With CCSD(T)//ωB97X-D3(BJ), we obtain for the gas-phase reaction e + IrI → I⁺ + Ir + 2e (remark: not checked against measurements; includes a large, rough spin-orbit shift) a thermochemical threshold Eth(0 K) of 12.82 eV.

Calculations on ruthenium (10-10) surface, bare before adsorption, with 6.5 × 10¹⁴ O atoms/cm² adsorbed (0.92 nm² cell) with r²SCAN+rVV10 (remark: r2SCAN+rVV10's magnetism here may be an artefact) yield a ⟨q_Bader⟩, added O, CN_Ru = 3 of -0.87 e and a mean O-Ru bond distance for added O coordinated to 3 Ru of 2.008 Å.

Calculations on I adatom on Co/Si-terminated CoSi(100) with detailed balance with unit sticking on RPBE//rev-vdW-DF2 (remark: the same calculation in rev-vdW-DF2 missed its lab check on binding energies) yield a desorption rate constant at 200 °C, log10(k/s⁻¹) of -9.0, a desorption rate constant at 300 °C, log10(k/s⁻¹) of -5.0 and a desorption rate constant at 400 °C, log10(k/s⁻¹) of -2.2.

With harmonic transition-state theory on r²SCAN+rVV10//rev-vdW-DF2, we obtain for the H-elimination step cyclo[CCCHCHCH]* → cyclo[CCCCHCH]* + H* on an IrAl(110) slab with Al/Ir termination (remark: the same calculation in rev-vdW-DF2 missed its lab check on barriers) a lg(k_fwd/s⁻¹) at 200 °C of -3.1, a lg(k_fwd/s⁻¹) at 300 °C of -0.4, a lg(k_fwd/s⁻¹) at 400 °C of 1.5 and a log10 of the reverse rate coefficient in s⁻¹ per surface site at 300 °C, for unit coverages of the reacting species of 8.7.

Calculations on Pca2₁ Hf0.5Zr0.5O2 with 6.25% Ga on cation sites, compensated by vacancies on 1.56% of O sites (clamped to the polar phase's (111) plane at +1% biaxial strain, in its own lowest orientation, one quasi-random Hf15Zr15Ga2O63 cell) with r²SCAN+rVV10 (remark: not checked against measurements) yield an energy relative to the polar orthorhombic Pca2_1 film of 0.0 meV per formula unit.

With RPBE on rescaled PBEsol geometries, we obtain for the [1-11]-oriented step edge on the (110) face of tungsten disilicide (C11b structure, unreconstructed, one layer high, from the vicinal (2 1 -1) surface with terraces 5.9 Å wide, third lowest-energy edge termination in PBEsol at midway chemical potentials, whose least coordinated atom is W with 5 neighbours, with 1 fewer Si atom per period than the crystal and its terraces would have) (remark: such dipoles came out smaller than the few measured ones) a step dipole moment per repeat unit (positive when it reduces the work function) of 0.412 D.

Calculations on an O atom occupying a P lattice site (OP) in cubic indium phosphide (#216) (net spin 0 μB at charge +1 and 1 μB at charge 0) with hybrid DFT (HSE06) yield a trap level Et − Ev (0/+1) of 1.14 eV and a trap depth Ec − Et (0/+1) of 0.21 eV.

With scalar-relativistic r²SCAN, we obtain for the isolated neutral B–Ga diatomic system (lowest electronic state found, spin-unrestricted) an expectation value of S² at a separation of 0.35 Å of 0.00, an expectation value of S² at a separation of 0.4 Å of 0.00, an expectation value of S² at a separation of 0.45 Å of 0.00, an expectation value of S² at a separation of 0.5 Å of 0.00, an expectation value of S² at a separation of 0.6 Å of 2.01 and an expectation value of S² at a separation of 0.7 Å of 2.01.

Calculations on the aqueous Si-Si bond oxidation reaction Si(SiH3)F2-SiH3 + Br2 (cluster model of silicon) (3 further explicit waters, etchant at 1 mol/L, one-step oxidation) with ωB97M-V/SMD//B3LYP-D4 (remark: this method missed its lab check) yield a Gibbs free energy of the reactant complex relative to the separated reactants at 25 °C of 23.0 kJ mol⁻¹, a Gibbs energy of the transition state relative to the separated reactants (Si-O forms, Si-Br forms, Si-Si breaks, Br-Br breaks and H transfer, 25 °C) of 76.9 kJ/mol and a ΔG(separated reactants → product complex) at 25 °C of -327.2 kJ mol⁻¹.

Calculations on gaseous NHtBu (name: tert-butylaminyl radical) with binary-encounter-Bethe (BEB) theory on Hartree-Fock orbitals with an ωB97M-V threshold (remark: not checked against measurements; its ionization threshold is unsure) yield a Maxwellian EII rate coefficient at kT_e = 2 eV of 1.5e-16 m³/s, a Maxwellian EII rate coefficient at kT_e = 3 eV of 1.5e-15 m³/s, a Maxwellian EII rate coefficient at kT_e = 5 eV of 1.2e-14 m³/s and a Maxwellian EII rate coefficient at kT_e = 10 eV of 7.4e-14 m³/s.

Calculations on heavily carbon-doped Si3Ge (P-4m2) with 12.5% germanium-site substitution (1.5×10²¹ cm⁻³) (ordered alloy, periodic array of neutral dopants, at the undoped r2SCAN lattice, no spin-orbit coupling) with TASK on r²SCAN geometries (remark: not checked against measurements) yield an energy of the conduction valley at 0.33 of the way from Γ to Z relative to the band edge (undoped host) of 0.254 eV and a change on doping in the energy of the conduction valley at 0.33 of the way from Γ to Z relative to the band edge of -0.020 eV.

With r²SCAN + a Boltzmann size-effect model, we obtain for calcium nickel nitride (#131) ((101) top surface, current along [010], single crystal with fully diffuse surfaces) (remark: not checked against measurements; its bulk resistivity comes from a calculation that missed its lab check) a 295 K resistivity of a square nanowire, 5 nm × 5 nm cross-section of 6.92 μΩ cm, a 295 K resistivity of a square nanowire, 10 nm × 10 nm cross-section of 4.85 μΩ cm and a 295 K resistivity of a square nanowire, 20 nm × 20 nm cross-section of 3.78 μΩ cm.

With DFT (r2SCAN), we obtain for a Zn atom (bonded to 4 O; 3.97 Å from the defect) at interstitial H (charge -1; as a hydroxyl; nearest metals Ga at 2.6 Å, Ga at 2.6 Å, Zn at 3.1 Å, Zn at 3.1 Å and Zn at 3.2 Å) in amorphous InGaZnO4 quenched at 3 K/ps (remark: such values missed their lab check; a learned potential made the glass; metals trap two of the electrons, and in HSE06 such forms are almost never as stable as charge +1; includes a lasting rearrangement of the glass) an electric quadrupole interaction constant C_Q(⁶⁷Zn) of 29.2 MHz and an asymmetry ηQ of the quadrupole coupling tensor of 0.35.

With DFT (r2SCAN), we obtain for tungsten (#229) (in shear on (112) along [-1-11], other stresses relaxed) a d_min(W–W) at peak stress (neighbor pairs of the unstrained lattice) of 2.66 Å and a length of the longest original W–W bond at the stress maximum of 3.46 Å.

Calculations on the decomposition of chemisorbed or physisorbed Al(C2H5)I to surface-bound Al(C2H5) and I on Al/Sc-terminated Al3Sc(111) with RPBE//rev-vdW-DF2 (remark: this method puts whole depositions too far uphill) yield a ΔEr (each adsorbed species calculated separately) of -0.13 eV.

Calculations on a single Cu adatom on bare wurtzite ZnO(10-10) with HSE06+D3(BJ)//r²SCAN+rVV10 (remark: the same calculation in r2SCAN+rVV10 missed its lab check on metal adatoms) yield a ΔE_ads from the free atom (negative = exothermic) of -1.668 eV.

With B2GP-PLYP-D3(BJ)//ωB97X-D3(BJ), we obtain for the gas-phase dissociative ionization e⁻ + ZrMeF → ZrMe + F⁺ + 2 e⁻ (remark: not checked against measurements; a ground state's spin is unsure; spin-contaminated) a thermochemical threshold Eth(0 K) of 24.10 eV.

Calculations on an Al atom (bonded to H and N, and to 2 Ru of the surface) of intact adsorbed AlH3(NMe3) on bare RuAl(110) surface (coverage 1.00 per nm²) with r²SCAN ΔSCF on r²SCAN+rVV10 geometries (remark: its lab check passed, but had no case like this; partly dissociated, with a bond stretched by over 18%) yield an Al 2p3/2 binding energy shift relative to the substrate peak of 1.15 eV, an Al 2p3/2 XPS shift due to initial-state effects, measured from the substrate's own peak of 0.76 eV and a final-state component of the Al 2p3/2 CLS (referenced to the substrate line) of 0.39 eV.

With HSE06 + transition-state theory with a kT/h prefactor, we obtain for a near-interface Si dangling bond with three C back-bonds at Al2O3/4H-SiC(0001) (0.8 Å into the 4H-SiC from interface 1, the Si face, (0001), of 4H-SiC against Al2O3, total charge 0, reaction: Si• + H2O → Si-OH + H) (remark: one path at one site in one model; an end point may not be fully relaxed; more than one step, with one saddle converged; not checked against measurements) a log10 kf (kf in s⁻¹, ZPE-corrected) at 125 °C of 9.6 and a log10 kf (kf in s⁻¹, ZPE-corrected) at 400 °C of 11.2.

With ωB97X-D3(BJ), we obtain for the product complex for the gas-phase ligand-exchange reaction NbF5 + AlI3 → NbF4I + AlFI2 (singlet) an entropy difference ΔS vs. free reactants (298 K, 1 bar) of -173.8 J/(mol K), an internuclear distance R(F–Al) of the additional bond between the two reactant fragments of 1.80 Å, a bond order (Mayer) of the additional F···Al bonding interaction between the reactants of 0.63 and a total Hirshfeld charge of the reactant 1 fragment of -0.08 e.

With RPBE on r²SCAN geometries, we obtain for Mg on Ti's site in TiAl3 (I4/mmm) (remark: not checked against measurements) a defect formation energy of dissolved Mg, chemical potentials fixed by bulk Mg and bulk Ti of 1.98 eV.

With rev-vdW-DF2, we obtain for H2 on Mo(110) with 2.9 preadsorbed (CH3)3CN per nm² (1.75 nm² cell) (remark: an adsorbed state may be short-lived; it may split as it lands) a net Bader charge of the adsorbate of -0.20 e, a work-function difference between the surface with and without the adsorbate of -0.05 eV and a top harmonic vibrational frequency of the adsorbed species of 2303 cm^-1.

Calculations on the reactant complex of the gas-phase reaction Ti(N(CH3)2)4 + SiH(NH2)3 → TiH(N(CH3)2)3 + Si(NH2)3(N(CH3)2) (singlet; second reactant: a molecular model of a hydride on nitride; surface modeled: silicon nitride) with r²SCAN-D4//ωB97X-D3(BJ) (remark: not checked against measurements) yield a relative enthalpy ΔH at 298 K (isolated reactants taken as zero) of -3.0 kJ mol⁻¹.

With transition-state theory on r²SCAN+rVV10, we obtain for butylphosphonic acid adsorbed on bare (111) face of platinum (1.07 nm² cell, gas at 10 Pa) (remark: its electronic state is in doubt) a log10 of the equilibrium fractional coverage by the intact molecule at 250 °C, ignoring reactions of -0.1.

With DFT (r2SCAN), we obtain for Be on Si's site in α-quartz SiO2 (P3221) (charge -2, C2 symmetry) a ⟨d(Be–O)⟩ over 4 O neighbors of the defect Be of 1.629 Å and a net spin magnetic moment of 0 Bohr magnetons.

Calculations on gaseous SeH(NHMe) (name: hydrido(methylamido)selenium) with B2GP-PLYP-D3(BJ)//ωB97X-D3(BJ) (remark: not checked against measurements) yield a vertical ionization energy of 9.07 eV, an IP_ad of 7.95 eV, an adiabatic electron affinity (AEA) with the anion as a loose complex of fragments of 0.34 eV and a VDE of the anion (dissociated into weakly bound fragments) of 2.50 eV.

With B2GP-PLYP-D3(BJ)//ωB97X-D3(BJ), we obtain for the gas-phase dissociative electron attachment e⁻ + Si(O)HMe → Si(O)Me + H⁻ (remark: not checked against measurements) a thermochemical threshold Eth(0 K) of 2.99 eV.

Calculations on an antiparallel bilayer of boron phosphide on MoS2 sliding from AbA Ba to AbA Cb stacking (sites lettered from the bottom, anions in capitals, strained to a common lattice) with DFT-LDA (remark: not checked against measurements) yield a peak interlayer shear stress (out of AbA Cb stacking) of 689 MPa.

With ωB97M-V/SMD//B3LYP-D4 with 12 explicit outer waters, we obtain for aqueous [Ga(CH3S)(H2O)5]²⁺ (octahedral, singlet, ligand bound by 1 thiol S; ligand, in any protonation state: methanethiolate) a Σq_IAO(outer H2O) of 0.68 e.

With DFT (PBEsol), we obtain for an unsupported 0.4-nm-thick nanosheet with (0001) faces, made of cobalt (#194) (2 atomic layers, 300 K, current along [11-20]) (remark: not checked against measurements) a ballistic electrical conductance per unit transverse length of 6.62 G₀/nm, a conductance per unit cross-section in the ballistic limit of 1.29 ×10¹⁵ S/m², a ballistic conductance per area normalized to the bulk value of 1.16, a conductivity relative to bulk at the same constant relaxation time of 1.31 and a majority-spin fraction of the ballistic conductance of 45 %.

With DFT-LDA, we obtain for the Ruddlesden-Popper phase Sr2TiO4 ((001) film clamped to the lattice of SrRuO3, space group I4/mmm, the ideal Ruddlesden-Popper cell's axes a ≤ b) (remark: the same calculation in PBEsol on the r2SCAN+rVV10 structure missed its lab check) a high-frequency dielectric constant along a of 5.12, a relative permittivity at optical frequencies for E ∥ b of 5.12 and an optical permittivity ε∞ along c of 4.86.

With PBEsol + transition-state theory with r²SCAN vibrations, we obtain for niobium disilicide (#180) (stoichiometric crystal) (remark: the same calculation in r2SCAN missed its lab check on diffusion in compounds; a lower path may exist) a diffusion activation energy Q in the c direction at 300 °C for net transport of entire formula units (not tracer diffusion) of 6.05 eV, a log10 Dc of whole formula units (Dc in cm²/s, net transport along c, not tracer) at 100 °C of -81.0, a log10 Dc of whole formula units (Dc in cm²/s, net transport along c, not tracer) at 300 °C of -52.5 and a log10 Dc of whole formula units (Dc in cm²/s, net transport along c, not tracer) at 400 °C of -44.6.